hybrid DFT (HSE06) predicts that self-trapped holes (a peroxide at charge +2) in amorphous Ga-Zn oxide (Ga:Zn = 1:1) (Fermi level at the conduction band minimum, against the perfect film) (remark: a learned potential made the glass; not checked against measurements, and a related check on crystals missed) has a formation-energy standard deviation over sites, Fermi level set at the VBM, charge +2 of 0.47 eV.